DFT results

We ran PBEsol on trigonal W2MoVTe8 (P3m1) (remark: doubtful: the moment doesn't fit the electron count, so bands are partly filled on this k-mesh) and found that its largest spin moment on one atom is 1.218 μB.
When monoclinic Cs2K2NiO4 (Cm) is calculated with r2SCAN, the largest spin moment on one atom is 0.951 μB and the energy of mixing from Cs4NiO4 and K4NiO4 in the C2/m structure is 29.86 meV/atom.